1. PtAu4Cu3 in Pmmm, fixed NiAu4Cu3 cell: PET-OMat-S (machine-learned potential) compression modulus 191 GPa
2. wurtz-stannite Ag2HgGeS4: MACE-MPA-0+D3(BJ) (machine-learned potential) compression modulus 57 GPa
3. SbBi3 in Im-3m: PBEsol compression modulus 56 GPa
4. BSeS in P-1: rVV10 compression modulus 17 GPa
5. ScOF in R-3m: PBEsol compression modulus 156 GPa
6. Pt2Ag3 in I4/mmm: HSE06 compression modulus 144 GPa
7. WPt5 in P4/mmm, fixed CrPt5 cell: MACE-MPA-0 (machine-learned potential) compression modulus 317 GPa
8. Sc3SnC2 in P63/mmc: SevenNet-l3i5 (machine-learned potential) compression modulus 94 GPa
9. Nb10Mo in C2/m: PBEsol compression modulus 190 GPa
10. BaLuTe2Br in P4/mmm: PBEsol compression modulus 41 GPa
11. ZrIrAl in P-62m: PBEsol compression modulus 178 GPa
12. InB4PSb4 in I-4: PBEsol compression modulus 95 GPa